Simulation summary

YAl₃N₄ [R3m] by r2SCAN meta-GGA => lowest zone-center optical phonon frequency (negative if imaginary) 48.04 cm-1, average high-frequency dielectric constant 5.271, polarization-averaged long-wavelength refractive index 2.296, n_e − n_o -0.132
chalcopyrite CuTlTe₂, ε_biax = -1.5% in the (001) plane by DFT-LDA => lowest zone-center optical phonon frequency (negative if imaginary) 37.73 cm-1
AuBiS₂ [R-3m], ε_biax = -0.75% in the (0001) plane by WC => lowest zone-center optical phonon frequency (negative if imaginary) 42.15 cm-1
magnesium nitride (Mg₃N₂) [R-3c], +0.5% axial strain in the [0001] direction by r2SCAN meta-GGA => lowest zone-center optical phonon frequency (negative if imaginary) 230.9 cm-1, lattice thermal conductivity at 300 K, averaged over x, y and z 16.74 W/m·K, phonon thermal conductivity κ_ph in the plane normal to c at 300 K 16.26 W/m·K, c-axis phonon thermal conductivity κ_ph at T = 300 K 17.71 W/m·K, directionally averaged lattice thermal conductivity at 300 K without isotope scattering 17.55 W/m·K
Ta3W2 [R-3m] by EAM (force field) => lowest zone-center optical phonon frequency (negative if imaginary) 120.4 cm-1
ScTiW [Imma] by DFT (PBEsol) => lowest zone-center optical phonon frequency (negative if imaginary) 43.78 cm-1
GST124 (GeSb₂Te₄) [R3m], +3% axial strain in the [11-20] direction by DFT-LDA => lowest zone-center optical phonon frequency (negative if imaginary) 38.53 cm-1
SrHgSi [P6₃/mmc], +2.4% axial strain in the [0001] direction by DFT-LDA => lowest zone-center optical phonon frequency (negative if imaginary) 44.42 cm-1
NiAs-type titanium monosulfide, ε_biax = -0.8% in the (10-10) plane by MACE-MPA-0 (machine-learned potential) => lowest zone-center optical phonon frequency (negative if imaginary) 203.2 cm-1
magnesium boron nitride (Mg₃BN₃) [P4/mmm], pressure: 4 GPa by r2SCAN meta-GGA => lowest zone-center optical phonon frequency (negative if imaginary) 151.5 cm-1, lattice thermal conductivity at 300 K, averaged over x, y and z 22.39 W/m·K, phonon thermal conductivity κ_ph in the plane normal to c at 300 K 25.65 W/m·K, c-axis phonon thermal conductivity κ_ph at T = 300 K 15.87 W/m·K, directionally averaged lattice thermal conductivity at 300 K without isotope scattering 23.26 W/m·K
CTe2 [Pa-3] by MACE-MPA-0+D3(BJ) (machine-learned potential) => lowest zone-center optical phonon frequency (negative if imaginary) -58.81 cm-1
L12 Pt3Ag [Pm-3m], +2.4% biaxial strain in the (001) plane by DFT-LDA => lowest zone-center optical phonon frequency (negative if imaginary) 106.2 cm-1
C₅H₃ClN₂O₂ [P1], pressure: 4 GPa by rVV10 => lowest zone-center optical phonon frequency (negative if imaginary) 82.04 cm-1
ordered Mg₀.₂₅Zn₀.₇₅Te [P-4m2] by r2SCAN meta-GGA => lowest zone-center optical phonon frequency (negative if imaginary) 44.12 cm-1, average high-frequency dielectric constant 6.996, polarization-averaged long-wavelength refractive index 2.645
Sn₂C [I-4m2] by r2SCAN meta-GGA => lowest zone-center optical phonon frequency (negative if imaginary) -52.00 cm-1
Cs₂Te₅ [C2/m] by PET-OMAD-S (machine-learned potential) => lowest zone-center optical phonon frequency (negative if imaginary) 44.82 cm-1
Ba3SrC8 [C2], +3.6% shear strain between [100] and [010] by HSE06 hybrid DFT => lowest zone-center optical phonon frequency (negative if imaginary) 44.34 cm-1
InGa₃P₃Sb [P3m1] by DFT (PBEsol) => lowest zone-center optical phonon frequency (negative if imaginary) 40.68 cm-1
Ta₇Pt [I4/mmm] by HSE06 hybrid DFT => lowest zone-center optical phonon frequency (negative if imaginary) 98.74 cm-1
Mg₂Zn₃S₃Te₂ [R3m], -1% axial strain in the [1-100] direction by DFT (PBEsol) => lowest zone-center optical phonon frequency (negative if imaginary) 26.83 cm-1
SnPtGe [F-43m] by DFT (PBEsol) => lowest zone-center optical phonon frequency (negative if imaginary) 137.4 cm-1, λ_e-ph 0.556, electron mean free path λ (300 K) 7.605 nm
PdAuSb₂ [P-3m1] by DFT (PBEsol) => lowest zone-center optical phonon frequency (negative if imaginary) 61.44 cm-1, ρ_ph(300 K) in the ab plane 13.82 uOhm cm, ρ_ph(300 K) along c 19.51 uOhm cm, λ_e-ph 0.529, electron mean free path λ (300 K) 7.950 nm
SnZrI₆ [R-3] by r2SCAN meta-GGA => lowest zone-center optical phonon frequency (negative if imaginary) 20.52 cm-1, average high-frequency dielectric constant 7.273, polarization-averaged long-wavelength refractive index 2.697
Cu₂Al₂SeSTe₂ [C2] by DFT (PBEsol) => lowest zone-center optical phonon frequency (negative if imaginary) 57.03 cm-1
YZnNiSn₂ [I-4m2] by SevenNet-0 (machine-learned potential) => lowest zone-center optical phonon frequency (negative if imaginary) -66.32 cm-1
BaSr₃Co₂Pd₂N₂ [Fmmm], +1% biaxial strain in (010), no Poisson relaxation by r2SCAN meta-GGA => lowest zone-center optical phonon frequency (negative if imaginary) -33.33 cm-1
RbTlBa2Br6 [R3], on the lattice of KTlBa2Br6 by r2SCAN meta-GGA => lowest zone-center optical phonon frequency (negative if imaginary) 30.14 cm-1, average high-frequency dielectric constant 2.857, polarization-averaged long-wavelength refractive index 1.690, n_e − n_o -0.021
CsNa₂BiBr₆ [R3], +2.4% biaxial strain in (0001), no Poisson relaxation by DFT (PBEsol) => lowest zone-center optical phonon frequency (negative if imaginary) 28.84 cm-1, average high-frequency dielectric constant 3.362, polarization-averaged long-wavelength refractive index 1.834, n_e − n_o -0.017
Rb₂K₂BeAsP [R3m], under uniaxial strain of -3% in the [11-20] direction, other dimensions fixed by DFT (PBEsol) => lowest zone-center optical phonon frequency (negative if imaginary) 39.83 cm-1
ordered Sc₀.₅Al₀.₅N [R3m], ε_biax = +1% in the (0001) plane by r2SCAN meta-GGA => lowest zone-center optical phonon frequency (negative if imaginary) 178.3 cm-1, lattice thermal conductivity at 300 K, averaged over x, y and z 70.53 W/m·K, phonon thermal conductivity κ_ph in the plane normal to c at 300 K 81.11 W/m·K, c-axis phonon thermal conductivity κ_ph at T = 300 K 49.37 W/m·K, directionally averaged lattice thermal conductivity at 300 K without isotope scattering 70.58 W/m·K
BaW₂O₆ [C2/m] by DFT (PBEsol) => lowest zone-center optical phonon frequency (negative if imaginary) 80.81 cm-1
CaPb₂Te₃ [Immm] by DFT (PBEsol) => lowest zone-center optical phonon frequency (negative if imaginary) 38.28 cm-1, average high-frequency dielectric constant 16.70, lattice thermal conductivity at 300 K, averaged over x, y and z 1.959 W/m·K, directionally averaged lattice thermal conductivity at 300 K without isotope scattering 1.972 W/m·K, polarization-averaged long-wavelength refractive index 4.086